At the HSE06 level, H_i in ZnTe (charge -1) (remark: rough, as an atom is too loosely held to be harmonic) shows a radial force constant of the shortest H–Zn pair of 3.7 eV/Å², a H–Zn stretching force constant for the 2nd nearest Zn atom of 3.3 eV/Å², a H–Zn stretching force constant for the 3rd to 4th nearest Zn atoms of -0.1 eV/Å², a longitudinal force constant ΦL(H–Te) for the 2 Te atoms nearest to H of 1.0 eV/Å², a H–Te stretching force constant for the 3rd to 4th nearest Te atoms of 0.9 eV/Å² and a spring constant along the line from hydrogen to the 5th closest tellurium atom of 1.3 eV/Å².